Compound & Space group & Case & Method & Remark & Ionization energy [eV] \\
\hline
LiErSe₂ & R-3m, #166 & (10-14)-oriented surface, outermost layer LiErSe₂, subsurface LiErSe₂, from the bulk band edges & DFT-HSE06 & 4f levels left out & 5.54 \\
YMoO₄ & C2/c, #15 & (11-1)-oriented surface, outermost layer half a plane of O, subsurface Mo, from the bulk band edges & r2SCAN+U & - & 6.72 \\
barium gallate (BaGa₂O₄) & Cmc2₁, #36 & (130)-oriented surface, outermost layer O (out of GaO), subsurface Ga (out of GaO) and Ba, from the bulk band edges & DFT-r2SCAN & - & 6.30 \\
strontium dihydroxide (Sr(OH)₂) & Pnma, #62 & (101)-oriented surface, outermost layer half a plane of O, subsurface 2 H, from the bulk band edges & DFT-r2SCAN & - & 5.73 \\
CaMg₂Ga₂N₄ & Cm, #8 & (010)-oriented surface, outermost layer CaMg₂Ga₂N₄, subsurface CaMg₂Ga₂N₄, from the bulk band edges & DFT-HSE06 & - & 5.19 \\
Ag₂InAlSe₄ & I-4, #82 & (101)-oriented surface, outermost layer Ag, subsurface Se and Ag, from the bulk band edges & DFT-HSE06 & - & 6.07 \\
WMoF₆ & R-3, #148 & (01-12)-oriented surface, outermost layer 2 F, subsurface WMo, from the bulk band edges & DFT-HSE06 & - & 5.66 \\
KCoP₃O₉ & P-6c2, #188 & (11-20)-oriented surface, outermost layer 2 O (out of 5 O), subsurface half a plane of P₂O₄, O, P, 3 O (out of 5 O) and P, from the bulk band edges & r2SCAN+U & - & 6.27 \\
ZnIn₃AsTe₄ & P1, #1 & (2-10)-oriented surface, outermost layer Te, subsurface ZnIn₃AsTe₃, from the bulk band edges & DFT-HSE06 & - & 5.68 \\
beta-dizinc pyrophosphate & C2/m, #12 & (010)-oriented surface, outermost layer Zn, subsurface 2 O, from the bulk band edges & DFT-HSE06 & - & 8.06 \\
Cu₃VTeS₃ & R3m, #160 & (10-11)-oriented surface, outermost layer half a plane of Cu, subsurface 2 S, from the bulk band edges & DFT-HSE06 & - & 4.84 \\
MgHg₃Se₄ & P-43m, #215 & (210)-oriented surface, outermost layer Hg (out of MgHg), subsurface half a plane of Se, half a plane of Hg and 2 Se, from the bulk band edges & r2SCAN+rVV10 & - & 5.65 \\
Ca₃AlN₃ & P2₁/c, #14 & (001)-oriented surface, outermost layer Ca, subsurface N, from the bulk band edges & DFT-HSE06 & - & 3.05 \\
K₂Zn₂Si₈O₁₉ & C2, #5 & (100)-oriented surface, outermost layer O, subsurface ZnSiO, from the bulk band edges & DFT-HSE06 & - & 7.59 \\
MgCdTe₂ & Pmn2₁, #31 & (100)-oriented surface, outermost layer MgCdTe₂, subsurface MgCdTe₂, from the bulk band edges & DFT-HSE06 & - & 5.96 \\
ScAl₃N₄ & Cm, #8 & (010)-oriented surface, outermost layer ScAl₃N₄, subsurface ScAl₃N₄, from the bulk band edges & DFT-HSE06 & - & 5.87 \\